When O vacancy in amorphous In–Ga–Zn–O with a cation ratio In:Ga:Zn of 2:1:1 is calculated with DD-PBE0 (remark: a learned potential made the glass; not checked against measurements), the σ_Em,LR over samples, from the deepest site, q = +2 is 0.18 eV.